Computed values

Compound  Symmetry  Theory  Result
Al4CdAs4S  Pmn2_1  derived from a search for surface states (r2SCAN)  semi-local surface gap normalised to the bulk value, E_g,surf/E_g,bulk 97 %
GaPt4Ni4  I4/mmm  r2SCAN  largest atomic magnetic moment 0.79 μB; saturation magnetic polarisation J_s 0.36 T; modulus of the electron spin polarization P(E_F) 58 %; E(lowest non-FM order) − E(FM) 25 meV per magnetic atom
LaMg2Ni9  R-3m  a learned potential, on slabs that it relaxed and DFT didn't  area-weighted surface energy of the Wulff shape (MLIP-relaxed slabs, no DFT relaxation) 1.95 J m⁻²; Wulff area fraction of the main facet family from slabs relaxed with a machine-learning potential but not with DFT 28 %; equilibrium morphology flatness from MLFF-optimised slabs without DFT re-optimisation 1; elongation of the equilibrium crystal shape from slabs relaxed with a machine-learned potential rather than DFT 1.04; ECS sphericity from MLFF-relaxed slabs without DFT relaxation 0.98
Cu2Sc5Sb  I4/mcm  r2SCAN  bulk modulus B_0 78 GPa